DFT results

Task: estimate the r2SCAN+U result for Sr2NiPuO6 (P21/c).
Answer: computed band gap 0.98 eV

Q: What does DFT-r2SCAN give for MgCo3In2 (P4/mmm)?
A: The atomic volume is 15.2 Å3/atom.

Q: What does r2SCAN+rVV10 shifted to the HSE06 gap give for Cs2Pb2TeSe2 (C2/m)?
A: The static refractive index n(0) is 2.77, the electronic contribution to the dielectric constant is 7.67, the real part of the complex refractive index at 589 nm is 3.78, the zero-frequency electronic birefringence Δn(0) is 0.421, the double refraction for 589 nm light is 1.713 and the direct absorption edge (α = 1 μm⁻¹) is 1.58 eV.

Task: estimate the DFT-r2SCAN result for NH4CsF2 (Pnma).
Answer: elastic modulus c11 24.3 GPa, elastic modulus c12 11.6 GPa, elastic modulus c13 11.2 GPa, elastic modulus c22 36.5 GPa, elastic modulus c23 14.5 GPa and elastic modulus c33 29.2 GPa

Task: estimate the r2SCAN shifted to the HSE06 gap result for SrMgGe (Pnma).
Answer: RI at 589 nm (along a) 4.39, n (E ∥ b, λ = 589 nm) 4.53 and refractive index along the c axis at 589 nm 4.65

Q: What does DFT-r2SCAN give for NaZnF3 (Pnma)?
A: The effective mass of electrons is 0.50 m₀.

Task: estimate the r2SCAN+U result for Na2YPuO6 (R3).
Answer: unsigned on-site spin magnetic moment (Pu, w/ SOC) 1.14 μ_B

Task: estimate the DFT-r2SCAN result for YPtAu (I4mm).
Answer: R(450 nm) 40 %, R(550 nm) 44 %, R(633 nm) 53 % and R(650 nm) 54 %

Q: What does DFT-r2SCAN give for Y3CoGa5 (P-62m)?
A: The 4p orbital population per Ga atom (occupied states) is 2.3 and the centroid of the occupied Ga 4p PDOS (EF = 0) is -2.58 eV.

Task: estimate the r2SCAN shifted to the HSE06 gap result for CsTlF2 (C2/m).
Answer: direct absorption edge (α = 1 μm⁻¹) 4.86 eV, computed absorption edge offset above Eg 0.13 eV, direct absorption edge (α = 10 μm⁻¹) 5.05 eV, α_dir(589 nm) 0.00 per μm and photovoltaic efficiency limit of a 0.5 μm film from direct optical transitions 0.0 %

Task: estimate the r2SCAN+rVV10 result for Cu2PdTe6 (P-31m).
Answer: formation energy -0.13 eV atom⁻¹

Task: estimate the DFT-HSE06 result for KUO2(CO3) (P63/mmc).
Answer: computed band gap 3.27 eV